Computed values

Calculations on the intermetallic SrCu3(11-20) surface (R-3m) (t_film = 8.3 Å) with r2SCAN+D3(BJ) yield an E_vac − E_F of 3.40 eV.
With HSE, we obtain for a neutral copper monovacancy (site 1 of 2) in silver copper fluoride (AgCu4F8) (C2/m) (26-atom supercell) a M_tot per cell of 7 Bohr magnetons and a highest spin moment of any atom of 0.843 Bohr magnetons.